[HSE06] ScSbO3 in P63mc: theoretical E_g (direct) = 4.08 eV
[r2SCAN+rVV10] cobalt(IV) oxide (CoO₂) in I4/m: formation energy per atom = -1.13 eV atom⁻¹
[PBE] UIrS₃ in Pnma: cell volume per atom = 18.3 Å3/atom
[r2SCAN] BaVS3 in F222: mass density = 4.02 g cm⁻³, cohesion energy = 4.63 eV atom⁻¹; vs measured: BaVS3 (hexagonal, P63/mmc): density = 4.28 g/cm³ (X-ray diffraction)
[r2SCAN] Mn₂Rh₄PtAlB₂ in P2/m: mass density = 10.07 g cm⁻³, ΔE vs. competing phases = 30 meV atom⁻¹, cohesion energy = 5.65 eV atom⁻¹, electronic density of states at the Fermi level N(E_F) = 0.20 per eV per atom
[r2SCAN+rVV10] I3Br in Pmm2, no spin: mass density = 4.13 g cm⁻³, cohesion energy = 1.41 eV atom⁻¹
[HSE06] ZnAl2S4 in I-4: theoretical E_g (direct) = 4.29 eV
[r2SCAN+U fit to orders, Monte Carlo] Cs₄Ni₂Ti₂O₉ in C2, transition: Néel: Néel temperature from energy mapping = 384 K
[r2SCAN] Cs₂CoO₃ in C2/m: mass density = 4.67 g cm⁻³, ΔE vs. competing phases = 21 meV atom⁻¹, cohesion energy = 3.88 eV atom⁻¹
[r2SCAN+rVV10] thorium nitride iodide (ThNI) in R3̄m: cell volume per atom = 26.3 Å3/atom
[r2SCAN] Sr₂MnAlAsO₃ in P4/nmm: cohesion energy = 5.14 eV atom⁻¹
[HSE06] thorium oxide difluoride (ThOF₂) in C2/m: theoretical E_gap = 6.78 eV
[HSE06] cesium bisulfide (CsHS) in P4/nmm: theoretical E_g (direct) = 4.17 eV
[r2SCAN] Y₂Cu₂O₅ in Pna2₁: mass density = 5.42 g cm⁻³, ΔE vs. competing phases = 31 meV atom⁻¹, cohesion energy = 5.82 eV atom⁻¹
[r2SCAN+rVV10] uranous-uranic oxide (U₃O₈) in P6̄2m: B_0 = 187 GPa
[r2SCAN] NdRh2Si2 in I4/mmm: formation energy per atom = -1.16 eV atom⁻¹